formula; space group; system; method; distance from the B defect atom to the nearest Si site of the perfect lattice [Å]
TiSi₂ (titanium disilicide); Cmcm; rearranged defect that replaces one Ti with B; DFT (r2SCAN); 0.45